When ScNbZn6 [P4/mmm] is calculated with r2SCAN, the EFG tensor eigenvalue Vzz for Sc is 0.60 ×10²¹ V/m², the quadrupole asymmetry parameter for scandium is 0.00, the magnitude of the Sc quadrupole coupling constant is 3.17 MHz, the highest Sc NQR frequency is 0.679 MHz, the EFG tensor eigenvalue Vzz for Nb is -3.10 ×10²¹ V/m² and the quadrupole asymmetry parameter for niobium is 0.00. We ran r2SCAN on YAu8In2 [C2/m] and found that its EFG tensor eigenvalue Vzz for Y is 6.58 ×10²¹ V/m², its quadrupole asymmetry parameter for yttrium is 0.38, its EFG tensor eigenvalue Vzz for In is 7.21 ×10²¹ V/m², its quadrupole asymmetry parameter for indium is 0.90, its magnitude of the In quadrupole coupling constant is 135 MHz and its highest In NQR frequency is 20.9 MHz. When spinel Sn3N4 [Fd-3m] is calculated with r2SCAN, the EFG tensor eigenvalue Vzz for N is 3.98 ×10²¹ V/m², the quadrupole asymmetry parameter for nitrogen is 0.00, the magnitude of the N quadrupole coupling constant is 1.97 MHz and the highest N NQR frequency is 1.48 MHz. We ran r2SCAN on K3LaGe2O7 [P63/mmc] and found that its EFG tensor eigenvalue Vzz for La is -6.73 ×10²¹ V/m², its quadrupole asymmetry parameter for lanthanum is 0.00, its magnitude of the La quadrupole coupling constant is 33.5 MHz, its highest La NQR frequency is 7.19 MHz, its EFG tensor eigenvalue Vzz for Ge is 6.92 ×10²¹ V/m² and its quadrupole asymmetry parameter for germanium is 0.00. We ran r2SCAN on LaGeS3 [P21/c] and found that its EFG tensor eigenvalue Vzz for La is -6.80 ×10²¹ V/m², its quadrupole asymmetry parameter for lanthanum is 0.43, its magnitude of the La quadrupole coupling constant is 33.9 MHz, its highest La NQR frequency is 7.12 MHz, its EFG tensor eigenvalue Vzz for Ge is -6.09 ×10²¹ V/m² and its quadrupole asymmetry parameter for germanium is 0.55. When Sc6IrSn2 [P-62m] is calculated with r2SCAN, the EFG tensor eigenvalue Vzz for Sn is 11.9 ×10²¹ V/m² and the quadrupole asymmetry parameter for tin is 0.00. We ran r2SCAN+rVV10 on Cs2Th2SnTe6 [C2/m] and found that its EFG tensor eigenvalue Vzz for Cs is -7.17 ×10²¹ V/m², its quadrupole asymmetry parameter for cesium is 0.17, its magnitude of the Cs quadrupole coupling constant is 0.595 MHz, its highest Cs NQR frequency is 0.127 MHz, its EFG tensor eigenvalue Vzz for Th is 4.85 ×10²¹ V/m² and its quadrupole asymmetry parameter for thorium is 0.08. We ran r2SCAN on KAg2Be2F7 [R32] and found that its EFG tensor eigenvalue Vzz for Be is 0.47 ×10²¹ V/m², its quadrupole asymmetry parameter for beryllium is 0.00, its magnitude of the Be quadrupole coupling constant is 0.601 MHz and its highest Be NQR frequency is 0.300 MHz. When Y3Sc2S7 [C2/m] is calculated with r2SCAN, the EFG tensor eigenvalue Vzz for Sc is -0.53 ×10²¹ V/m², the quadrupole asymmetry parameter for scandium is 0.00, the magnitude of the Sc quadrupole coupling constant is 2.82 MHz and the highest Sc NQR frequency is 0.604 MHz. When BaFe4Sb12 [Im-3] is calculated with r2SCAN, the EFG tensor eigenvalue Vzz for Ba is 0.00 ×10²¹ V/m², the EFG tensor eigenvalue Vzz for Fe is 3.73 ×10²¹ V/m², the quadrupole asymmetry parameter for iron is 0.00, the EFG tensor eigenvalue Vzz for Sb is -17.4 ×10²¹ V/m², the quadrupole asymmetry parameter for antimony is 0.39 and the magnitude of the Sb quadrupole coupling constant is 228 MHz. When W3Ge [Pm-3n] is calculated with r2SCAN, the EFG tensor eigenvalue Vzz for W is -10.8 ×10²¹ V/m², the quadrupole asymmetry parameter for tungsten is 0.00 and the EFG tensor eigenvalue Vzz for Ge is 0.00 ×10²¹ V/m². When Y3Bi2As [P-3m1] is calculated with r2SCAN+rVV10, the EFG tensor eigenvalue Vzz for Bi is -0.28 ×10²¹ V/m², the quadrupole asymmetry parameter for bismuth is 0.00, the magnitude of the Bi quadrupole coupling constant is 2.83 MHz, the highest Bi NQR frequency is 0.471 MHz, the EFG tensor eigenvalue Vzz for As is -1.70 ×10²¹ V/m² and the quadrupole asymmetry parameter for arsenic is 0.00. We ran r2SCAN on CaMgB12 [P4/mmm] and found that its EFG tensor eigenvalue Vzz for Ca is 0.054 ×10²¹ V/m², its quadrupole asymmetry parameter for calcium is 0.00, its magnitude of the Ca quadrupole coupling constant is 0.053 MHz, its highest Ca NQR frequency is 0.011 MHz, its EFG tensor eigenvalue Vzz for Mg is -0.022 ×10²¹ V/m² and its quadrupole asymmetry parameter for magnesium is 0.00. We ran r2SCAN on VNi15Al4 [P4/mmm] and found that its EFG tensor eigenvalue Vzz for V is 0.76 ×10²¹ V/m², its quadrupole asymmetry parameter for vanadium is 0.00, its magnitude of the V quadrupole coupling constant is 0.950 MHz and its highest V NQR frequency is 0.204 MHz. When Sr3ScSn6 [R-3c] is calculated with r2SCAN, the EFG tensor eigenvalue Vzz for Sr is 1.20 ×10²¹ V/m², the quadrupole asymmetry parameter for strontium is 0.99, the magnitude of the Sr quadrupole coupling constant is 8.84 MHz, the highest Sr NQR frequency is 1.35 MHz, the EFG tensor eigenvalue Vzz for Sc is -0.22 ×10²¹ V/m² and the quadrupole asymmetry parameter for scandium is 0.00. We ran r2SCAN on Ba4AgAu3 [Pm] and found that its EFG tensor eigenvalue Vzz for Ag is 5.91 ×10²¹ V/m² and its quadrupole asymmetry parameter for silver is 0.98.